DFT results

compound  space group  system  functional  remark  result
Sr2UCu2S5  C2/m  (010) surface, 3.9 Å film  HSEsol  -  calculated E_gap 2.5 eV
Pt₄Pd₅In₄  P1̄  Pd_Pt⁰ (site 1 of 2), 26-atom supercell, referenced to the pure elements  optB88-vdW  doubtful: it includes the strain energy of another functional's geometry  formation enthalpy -0.2 eV
CaMg₂P₂O₈  P3̄  -  PBEsol  -  modulus of rigidity (Hill average) 30.46 GPa; modulus of elasticity (Hill average) 81.82 GPa; elastic stiffness constant C11 135.6 GPa; elastic stiffness constant C12 60.76 GPa; elastic stiffness constant C13 65.94 GPa
AlB2-type YB₂  -  Re_Y, 1/18 substitution  HSE06  -  density of states within about 0.4 eV of the Fermi energy 0.218 states/eV per atom
C14 Laves phase KAg₂ (101̄0)  -  5.0 Å thick layer  r2SCAN  -  workfunction 2.5 eV
Na2Mn3Cl8  R-3m  Se substituting for Cl (3-fold site), 1 in 16  LDA  -  total magnetic moment per cell 29 μB; largest on-site spin moment 4.300 μB
VNbO4  P2/c  (001) surface, 7.5 Å film  r2SCAN  -  largest on-site spin moment 1.599 μB
BiBr₃  R3̄  -  rVV10  -  calculated E_gap 2.5 eV
Y₅PdIn₄ (1 1 0)  P4/mmm  9.9 Å thick layer  HSE06  doubtful: it includes the strain energy of another functional's geometry  surface energy 0.9 J m⁻²
Ba₅Ag₃  Fmmm  Cu_Ag (10-fold site), 1/12 substitution  r2SCAN  -  substitutional energy 0.8 eV
V4C3  Cmmm  neutral V vacancy (4-fold site), 28-atom cell  PBEsol  -  density of states within about 0.4 eV of the Fermi energy 0.577 states/eV per atom
Cr₂Pt₆B (1 1 1)  Fm3̄m  4.6 Å thick layer  PBEsol  -  workfunction 5.5 eV
TlMnCl₃ (0 0 1)  Pnma  7.2 Å thick layer  PBEsol  -  largest on-site spin moment 4.379 μB
VPd₄Cu₃  Pmma  -  GAM  -  density of states within about 0.4 eV of the Fermi energy 0.870 states/eV per atom
CoNi3  Imm2  (100) surface, 7.3 Å film  PBEsol  -  surface energy 2.8 J m⁻²
NiAs-type PtSn  P63/mmc  Cr substituting for Sn, 1 in 16  r2SCAN+rVV10  -  substitutional energy 1.3 eV
In₂Ga₂P₃As  Fmm2  -  PBE0  -  calculated maximum bandgap in the neighbourhood of the Fermi energy 2.060 eV; calculated occupied-unoccupied gap 2.060 eV
ordered PtGe₀.₅Si₀.₅  P2₁/m  Si_Pt⁰ (site 2 of 2), calculated in a cell of 32 atoms  r2SCAN  -  average outward movement of the atoms coordinating the defect site 0.019 Å; displacement d_max of the most displaced host atom 0.340 Å
BaSr₂Zn (1 1 0)  P4/mmm  8.4 Å thick layer  optB88-vdW  doubtful  density of states within about 0.2 eV of the Fermi energy 0.982 states/eV per atom
LiMgBN₂  I4̄m2  -  SevenNet-0 (machine-learned potential)  -  average volume per atom 13 A^3/atom
YAsO  Imm2  (100) surface, 9.8 Å film  HSE06  -  calculated E_gap 0.0 eV
TaV₅Ni₂  P4̄m2  -  PBEsol  -  average volume per atom 13 A^3/atom
Mg₆Pt₅Ag (0 0 1)  P2/m  13.7 Å thick layer  HISS  -  workfunction 4.3 eV
Ba₂PdSe  R3̄m  Pd_Se⁰, 28-atom supercell, referenced to the pure elements  r2SCAN  -  formation enthalpy 3.8 eV
A15 Mo₃Si  Pm3̄n  Ni_Si, 1/8 substitution  PBEsol  -  substitutional energy 1.2 eV
In₅AlP₃As₃  P1  Pᵢ⁰, calculated in a cell of 24 atoms  r2SCAN  doubtful  total magnetic moment per cell 0.332 μB; largest on-site spin moment 0.063 μB
Ru2Si  C2/m  (100) surface, 9.7 Å film  HSE06  -  density of states within about 0.2 eV of the Fermi energy 0.541 states/eV per atom
Sc₃Cu (0 1 0)  Immm  4.8 Å thick layer  HSE06  -  density of states within about 0.2 eV of the Fermi energy 1.385 states/eV per atom
Ca₃Y (1 0 0)  P4/nmm  9.4 Å thick layer  HISS  -  density of states within about 0.2 eV of the Fermi energy 1.011 states/eV per atom
RhPt₈Pd₂ (1 0 0)  C2/m  6.8 Å thick layer  HSE12s  -  calculated E_gap 0.0 eV
Sr₂Pt₄Zn₃In  P4̄m2  In_Sr⁰, calculated in a cell of 30 atoms  r2SCAN  -  average outward movement of the atoms coordinating the defect site -0.030 Å; displacement d_max of the most displaced host atom 0.123 Å
Nb₈C₃N₅  Amm2  B_C (site 2 of 3), 1/6 substitution  BEEF-vdW  doubtful: it includes the strain energy of another functional's geometry  substitutional energy 1.2 eV